DFT results

formula  space group  case  theory  calculated band gap [eV]
BaSrO4  Cmmm  -0.5% biaxial strain parallel to (100)  PBEsol+D3  2.41